Computed values

Formula & System & Theory & Total oxygen spin population [electrons] & Total silicon spin population [electrons] \\
\hline
α-quartz SiO$_{2}$ & O self-interstitial (O$_{\mathrm{i}}$), q = +1, S = 1/2, approximately C1 symmetry & r²SCAN on HSE06 geometries & 1.01 & -0.01 \\